With transition-state theory on RPBE with r²SCAN+rVV10's prefactor, we obtain for an isolated Ag adatom at the A-type step (square microfacet) of Al(111) (remark: the same calculation in r2SCAN+rVV10 missed its lab check on barriers; the prefactor is assumed, and may be tenfold off; only a scale, as the barrier is under 3 kT) a Γex per path for step descent at 250 °C of 1.3e+11 s⁻¹ and a Γex per path for step descent at 400 °C of 2.2e+11 s⁻¹.

With transition-state theory on PBEsol with r²SCAN+rVV10's prefactor, we obtain for a single magnesium adatom at the B-type step edge, with its triangular microfacet, on zinc (0001) (remark: the same calculation in r2SCAN+rVV10 missed its lab check on barriers; the prefactor is assumed, and may be tenfold off; only a scale, as the barrier is under 3 kT) a Γex per path for step descent at 25 °C of 1.1e+12 s⁻¹, a Γex per path for step descent at 100 °C of 1.2e+12 s⁻¹, a Γex per path for step descent at 250 °C of 1.3e+12 s⁻¹ and a Γex per path for step descent at 400 °C of 1.4e+12 s⁻¹.

Calculations on Hf/Ir(100), single adatom at a close-packed step with transition-state theory on r²SCAN+rVV10 (remark: this method missed its lab check on barriers; the prefactor is assumed, and may be tenfold off) yield a Γex per path for step descent at 25 °C of 1.8e-14 s⁻¹, a Γex per path for step descent at 100 °C of 3.2e-09 s⁻¹, a Γex per path for step descent at 250 °C of 0.0029 s⁻¹ and a Γex per path for step descent at 400 °C of 6.0 s⁻¹.

With transition-state theory on PBEsol, we obtain for an isolated Mg adatom at the A-type step (square microfacet) of Ti(0001) (remark: the same calculation in r2SCAN+rVV10 missed its lab check on barriers; the prefactor is assumed, and may be tenfold off) a Γex per path for step descent at 25 °C of 0.00017 s⁻¹, a Γex per path for step descent at 100 °C of 0.32 s⁻¹, a Γex per path for step descent at 250 °C of 1700 s⁻¹ and a Γex per path for step descent at 400 °C of 200000 s⁻¹.

With transition-state theory on RPBE with PBEsol's prefactor, we obtain for an isolated Al adatom at the A-type step (square microfacet) of Zr(0001) (remark: the same calculation in r2SCAN+rVV10 missed its lab check on barriers; the program warned about an electronic state; the slab's magnetism may be an artefact; the prefactor is assumed, and may be tenfold off) a Γex per path for step descent at 25 °C of 5.3e+09 s⁻¹, a Γex per path for step descent at 100 °C of 2e+10 s⁻¹ and a Γex per path for step descent at 250 °C of 9e+10 s⁻¹.

With transition-state theory on r²SCAN+rVV10 with PBEsol's prefactor, we obtain for a single Ni adatom at a close-packed step of Ta(110) (remark: this method missed its lab check on barriers; the program warned about an electronic state; the slab's magnetism may be an artefact; the prefactor is assumed, and may be tenfold off) a Γex per path for step descent at 25 °C of 0.40 s⁻¹, a Γex per path for step descent at 100 °C of 140 s⁻¹, a Γex per path for step descent at 250 °C of 110000 s⁻¹ and a Γex per path for step descent at 400 °C of 4.4e+06 s⁻¹.

With transition-state theory on RPBE with PBEsol's prefactor, we obtain for a single cobalt adatom at the B-type step edge, with its triangular microfacet, on palladium (111) (remark: the same calculation in r2SCAN+rVV10 missed its lab check on barriers; the adatom is metastable, as it's lower once it enters or rearranges the surface; the slab's magnetism may be an artefact; the prefactor is assumed, and may be tenfold off) a Γex per path for step descent at 25 °C of 5.7e+10 s⁻¹ and a Γex per path for step descent at 100 °C of 1.3e+11 s⁻¹.

Calculations on an isolated Sb adatom at the A-type step (square microfacet) of Rh(111) with transition-state theory on PBEsol (remark: the same calculation in r2SCAN+rVV10 missed its lab check on barriers; the prefactor is assumed, and may be tenfold off) yield a Γex per path for step descent at 25 °C of 7.4 s⁻¹, a Γex per path for step descent at 100 °C of 1500 s⁻¹, a Γex per path for step descent at 250 °C of 610000 s⁻¹ and a Γex per path for step descent at 400 °C of 1.7e+07 s⁻¹.

Calculations on a single Mg adatom at a B step (with a triangular microfacet) of Mg(0001) with transition-state theory on PBEsol with r²SCAN+rVV10's prefactor (remark: the same calculation in r2SCAN+rVV10 missed its lab check on barriers; the prefactor is assumed, and may be tenfold off; only a scale, as the barrier is under 3 kT) yield a Γex per path for step descent at 25 °C of 1.3e+12 s⁻¹, a Γex per path for step descent at 100 °C of 1.3e+12 s⁻¹, a Γex per path for step descent at 250 °C of 1.4e+12 s⁻¹ and a Γex per path for step descent at 400 °C of 1.4e+12 s⁻¹.

With transition-state theory on PBEsol with r²SCAN+rVV10's prefactor, we obtain for W/Pt(100), single adatom at a close-packed step (remark: the same calculation in r2SCAN+rVV10 missed its lab check on barriers; the adatom is metastable, as it's lower once it enters or rearranges the surface; the prefactor is assumed, and may be tenfold off) a Γex per path for step descent at 25 °C of 2.6e+10 s⁻¹ and a Γex per path for step descent at 100 °C of 6.9e+10 s⁻¹.

With transition-state theory on PBEsol, we obtain for Cu/Nb(110), single adatom at a close-packed step (remark: the same calculation in r2SCAN+rVV10 missed its lab check on barriers; the prefactor is assumed, and may be tenfold off) a Γex per path for step descent at 25 °C of 0.040 s⁻¹, a Γex per path for step descent at 100 °C of 21 s⁻¹, a Γex per path for step descent at 250 °C of 26000 s⁻¹ and a Γex per path for step descent at 400 °C of 1.3e+06 s⁻¹.

With transition-state theory on RPBE with r²SCAN+rVV10's prefactor, we obtain for an isolated Ir adatom at the A-type step (square microfacet) of Ag(111) (remark: the same calculation in r2SCAN+rVV10 missed its lab check on barriers; the adatom is metastable, as it's lower once it enters or rearranges the surface; the prefactor is assumed, and may be tenfold off; only a scale, as the barrier is under 3 kT) a Γex per path for step descent at 25 °C of 3.1e+11 s⁻¹, a Γex per path for step descent at 100 °C of 4.2e+11 s⁻¹, a Γex per path for step descent at 250 °C of 5.9e+11 s⁻¹ and a Γex per path for step descent at 400 °C of 7.1e+11 s⁻¹.

Calculations on a single adatom of Ru at a step of type A (square microfacet) on Ru(0001), its edge row having Co in every third site with transition-state theory on PBEsol (remark: the same calculation in r2SCAN+rVV10 missed its lab check on barriers; a lower route may have been missed; functionals disagree on its spin; the added element's arrangement is assumed; the prefactor is assumed, and may be tenfold off) yield a Γex per path for step descent at 25 °C of 13 s⁻¹, a Γex per path for step descent at 100 °C of 2600 s⁻¹, a Γex per path for step descent at 250 °C of 1.1e+06 s⁻¹ and a Γex per path for step descent at 400 °C of 3.1e+07 s⁻¹.

With transition-state theory on r²SCAN+rVV10, we obtain for an isolated Cu adatom at the A-type step (square microfacet) of Au(111) (remark: this method missed its lab check on barriers; the prefactor is assumed, and may be tenfold off; only a scale, as the barrier is under 3 kT) a Γex per path for step descent at 250 °C of 1.2e+11 s⁻¹ and a Γex per path for step descent at 400 °C of 2.3e+11 s⁻¹.

Calculations on a single Pt adatom at an A step (with a square microfacet) of Cu(111) with transition-state theory on PBEsol with r²SCAN+rVV10's prefactor (remark: the same calculation in r2SCAN+rVV10 missed its lab check on barriers; the adatom is metastable, as it's lower once it enters or rearranges the surface; the prefactor is assumed, and may be tenfold off; only a scale, as the barrier is under 3 kT) yield a Γex per path for step descent at 250 °C of 8.7e+10 s⁻¹ and a Γex per path for step descent at 400 °C of 1.6e+11 s⁻¹.